crystal	symmetry	method	result
CdAl2SeS3	P1	r2SCAN + SOC	hole-band spin splitting 7 meV; linear spin-splitting coefficient for holes 0.11 eV Å; spin-orbit-induced spin splitting in the conduction band 0.00 meV; conduction-band spin-splitting coefficient α 0.06 eV Å
Ac3RuO8	C2/m	r2SCAN	EFG tensor eigenvalue V_zz for Ru 14.4 ×10²¹ V/m²; EFG asymmetry (Ru) 0.01; magnitude of the Ru quadrupole coupling constant 160 MHz; max. NQR freq. (Ru) 48.0 MHz
AgNi5Te8	F-43m	r2SCAN	average volume per atom 22.9 Å³/atom
Rb2Pu(BO3)2	R-3m	HSE06	calculated energy gap 2.80 eV
Hf2Pd2Au2InAl	P-4m2	r2SCAN	bare conduction-electron plasma energy E_p 4.88 eV; unscreened plasma energy (minimum over polarisation directions) 4.63 eV; lowest volume plasmon energy E_p 13.18 eV; plasmonic figure of merit −ε′/ε″ at 633 nm 0.22; solar energy absorption of an opaque layer 45 %; luminous transmittance of a 10 nm thick film 37 %
CsCuMgF6	Imma	r2SCAN	energy above the ground-state hull 0.0 meV/atom; crystal binding energy relative to isolated atoms 4.06 eV/atom; crystallographic density D_x 4.20 g/cc
Sr2HgSbP	Cmc21	r2SCAN+rVV10	calculated energy gap 0.22 eV
AgTa(PO4)2	C2/m	r2SCAN shifted to the HSE06 gap	threshold energy for direct absorption of 1 per micrometer 4.09 eV; calculated absorption onset energy minus bandgap 0.24 eV; threshold energy for direct absorption of 10 per micrometer 5.39 eV; direct absorption coefficient at 589 nm 0.00 per μm; ideal PCE at 0.5 μm absorber thickness (direct transitions only) 0.0 %
Ag2ZnI4	I-42m	r2SCAN+rVV10	hole effective mass in the ab plane 0.95 m0; hole mass parallel to the c-axis 1.1 m0
CoNi2PtN	P4/mmm	r2SCAN	site-projected magnetic moment of Co 1.81 μB; site-projected magnetic moment of Ni 0.52 μB; site-projected magnetic moment of Pt 0.31 μB; site-projected magnetic moment of N 0.09 μB
Sr7Au5	C2/m	r2SCAN	elastic stiffness constant C46 -0.3 GPa
β-Cu2P2O7	-	r2SCAN	first-order pressure coefficient of the electronic gap -38.4 meV/GPa; calculated band-gap deformation potential dE_g/d ln V 3.19 eV; calculated derivative of the smallest direct gap with respect to ln V 3.68 eV; volume scaling exponent of the magnetic moment 0.02; bulk modulus under hydrostatic loading 82.9 GPa